{"formula": "CaTaRu2", "sg": "P4/mmm", "xc": "DFT (r2SCAN)", "absorption of a small sphere in water (400 to 700 nm) [μm²/μm³]": 14, "absorption of a small sphere in water (700 to 1350 nm) [μm²/μm³]": 6.4}